Simulation summary

Formula; Case; Theory; Remark; Transition level below conduction band (0/-1) [eV]; Transition level below conduction band (-1/-2) [eV]; Transition level above valence band (0/-2) [eV]; Transition level above valence band (0/-1) [eV]; Transition level above valence band (-1/-2) [eV]
oxygen interstitial in melt-quenched amorphous InGaZnO₄ (3 K/ps); at a site where it rests at charge 0 as a peroxide ion, with O bonded to Ga at 1.89 Å, Zn at 2.01 Å, Ga at 2.27 Å, and O bonded to Ga at 1.96 Å, Zn at 2.26 Å; HSE06 (relaxed in HSE06); "a learned potential made the glass; not checked against measurements, and a related check on crystals missed; one site in one model"; 1.03; 0.97; 1.66; 1.64; 1.69